Simulation summary

TlLuTe2 in R-3m, (0001) surface
functional: r²SCAN+rVV10
remark: may be polar
surface energy: 0.71 J/m²

(010)-oriented Hg<sub>4</sub>SiSe<sub>6</sub> surface in Cc, #9
functional: r²SCAN+rVV10
surface energy: 0.35 J/m²

(310)-oriented CaPbAl<sub>4</sub>O<sub>8</sub> surface in Imm2, #44
functional: r2SCAN meta-GGA
surface energy: 1.63 J/m²

(110)-oriented γ-Nb<sub>4</sub>N<sub>3</sub> surface in I4/mmm, #139
functional: GGA-PBEsol
surface energy: 2.57 J/m²

(131)-oriented Nd<sub>3</sub>FeO<sub>6</sub> surface in Cmc2<sub>1</sub>, #36
functional: r²SCAN+U
remark: may be polar
surface energy: 1.22 J/m²

(131)-oriented Zr<sub>2</sub>HgIn<sub>3</sub> surface in Cmmm, #65
functional: r2SCAN meta-GGA
surface energy: 1.06 J/m²

Ba2Hf7O16 in R-3, (11-23) surface
functional: r2SCAN meta-GGA
surface energy: 0.89 J/m²

(110)-oriented CuCd<sub>2</sub>GaTe<sub>4</sub> surface in I-4, #82
functional: r2SCAN meta-GGA
surface energy: 0.52 J/m²

(001)-oriented VAgAl surface in P4/nmm, #129
functional: GGA-PBEsol
surface energy: 1.32 J/m²

(103)-oriented SrIr<sub>2</sub>Ge<sub>2</sub> surface in I4/mmm, #139
functional: DFT-LDA
surface energy: 1.39 J/m²

(101)-oriented Ti<sub>2</sub>V<sub>3</sub>C<sub>4</sub> surface in C2/m, #12
functional: r2SCAN meta-GGA
surface energy: 2.13 J/m²

Zr2TiRh3 in Immm, (110) surface
functional: r2SCAN meta-GGA
surface energy: 1.98 J/m²